First-principles data

Crystal	Symmetry	Case	Method	Remark	Result
B4PAsSb2	#25	at 4 gigapascals	rSCAN	-	mean atomic volume 14.8 Å³/atom
In2AlAs2Sb	#119	at 3 gigapascals	hybrid DFT (HSE06)	-	theoretical band gap Eg 1.03 eV
Nb2VAu9	#164	-	HSEsol	-	electronic density of states near the Fermi level (within about 0.4 eV) 0.481 states/eV per atom; spin polarisation near the Fermi level 1.25 %; maximum spin magnetic moment on a single atom 2.773 Bohr magnetons
LaFBrI	#160	-	LAK	doubtful	electron effective mass 1.95 m_e
Rh3NiGa2	#164	strained +1.5% in shear between [0001] and [11-20]	hybrid DFT (HSE06)	-	electronic density of states near the Fermi level (within about 0.2 eV) 0.182 states/eV per atom; spin polarisation near the Fermi level -14.99 %; maximum spin magnetic moment on a single atom 1.383 Bohr magnetons; strain energy per atom 0.852 meV per atom; shear component of the stress tensor 1.353 GPa
ScIn2Te2S2	#8	-	PET-OMat-S (machine-learned potential)	-	mean atomic volume 28.3 Å³/atom
Mg2Al3InSe8	R-3m	-	DFT (r2SCAN)	-	mean electronic dielectric constant ε∞ 6.330; static refractive index n(0) averaged over directions 2.516
KNa2H3	#71	-	hybrid DFT (HSE06)	-	theoretical Eg (direct) 4.069 eV